| Crystal | Space group | Case | lab value | Theory | Remark | Electron affinity χ [eV] |
|---|---|---|---|---|---|---|
| Na₂TiTeO₆ (112̄0) surface | R3̄, No. 148 | 5.4 Å thick | - | N12 | - | 3.45 |
| Cs₂TiF₄Cl₂ (0 1 0) surface | C2/m, No. 12 | 10.3 Å thick | - | PBEsol | - | 3.83 |
| HfW₂O₈ | P3̄m1, No. 164 | isolated sheet, 3-layer-thick film | - | HISS | - | 4.87 |
| GaAl₂As₃ (1 0 0) surface | Cmc2₁, No. 36 | 12.0 Å thick | - | HLE17 | - | 4.56 |
| rutile SnO₂ (1 0 1) surface | - | 10.7 Å thick | SnO2 (P42/mnm): electron affinity = 4.8 eV | PBEsol+D3(BJ) | - | 6.41 |
| BaAgSbSe₃ (0 1 0) surface | P2₁/m, No. 11 | 4.2 Å thick | - | HLE17 | - | 3.74 |
| NiTi2O5 | Cmcm | (001) surface, 9.8 Å film | - | r²SCAN | - | 3.49 |
| LaRuAsO | P4/nmm | (100) surface, 4.1 Å film | - | r²SCAN | - | 3.97 |
| Sc₂CS (112̄0) surface | P6₃/mmc, No. 194 | 3.4 Å thick | - | r²SCAN | - | 2.71 |
| Hf₂N₂Se (112̄0) surface | P6₃/mmc, No. 194 | 3.6 Å thick | - | HISS | - | 4.07 |
| LiMgCl₂Br (0 1 0) surface | P2₁/m, No. 11 | 11.3 Å thick | - | sX-LDA | - | 2.62 |
| TeO₃ | C2/m, No. 12 | isolated sheet, 3-layer-thick film | - | optB88-vdW | - | 6.76 |
| MoSSe | - | sheet | - | HSE06 | doubtful | 4.43 |
| ScBi2SbTe6 | Pm | sheet, 1 layer | - | LDA | doubtful | 4.70 |
| roterbärite (CuPdBiSe₃) | - | (0 0 1) face, 6.7 Å thick | - | HSE06 | - | 4.20 |
| Pb₄SnSSe₄ (112̄0) surface | R3m, No. 160 | 4.3 Å thick | - | r²SCAN | - | 3.13 |
| CaMgS₂ (0 0 1) surface | Cmcm, No. 63 | 13.7 Å thick | - | r²SCAN | - | 1.66 |
| MoO2Cl2 | Cc | sheet, 1 layer | - | r²SCAN | - | 5.89 |
| Na₃GaI₄ (1 0 0) surface | I4/mmm, No. 139 | 12.8 Å thick | - | PBEsol | - | 2.40 |
| Ga₃BN₃P (112̄0) surface | P3m1, No. 156 | 6.4 Å thick | - | HISS | - | 3.30 |
| Ca₂NBr (112̄0) surface | R3̄m, No. 166 | 5.5 Å thick | - | r²SCAN | - | 2.05 |
| LaCoC₂ (1 1 0) surface | Amm2, No. 38 | 11.8 Å thick | - | r2SCAN+rVV10 | - | 2.89 |
| wurtzite MnSe (101̄0) surface | - | 10.8 Å thick | - | HSE06 | not the ground state | 3.44 |
| CsUAuTe₃ (1 1 0) surface | Cmcm, No. 63 | 4.2 Å thick | - | r²SCAN | - | 3.43 |
| Si₂Se | - | point defect S_Se in a sheet, 1 in every 16 substituted | - | r²SCAN | - | 4.65 |
| GaAlNAs (1 0 0) surface | Pmn2₁, No. 31 | 5.2 Å thick | - | HISS | - | 3.91 |
| MnNi₂S₆ | C2/m, No. 12 | isolated sheet, thickness 1 layer | - | r2SCAN+rVV10 | - | 5.53 |
| In₂Se₅ (1 0 0) surface | I4/m, No. 87 | 10.9 Å thick | - | r²SCAN | - | 4.62 |
| SrHF (1 0 0) surface | P4/nmm, No. 129 | 14.3 Å thick | - | HSE06 | - | 0.68 |
| ordered Bi₂S₂.₅Se₀.₅ (0 1 0) surface | C2/m, No. 12 | 8.1 Å thick | - | r²SCAN | - | 4.52 |
| In₂Ga₂Se₅Te | Cm, No. 8 | isolated sheet, thickness 1 layer | - | HSE06+D3(BJ) | doubtful | 4.95 |
| Sn₃Pt₂S₁₀ | C2/m, No. 12 | isolated sheet, 2-layer-thick film | - | LDA | - | 5.05 |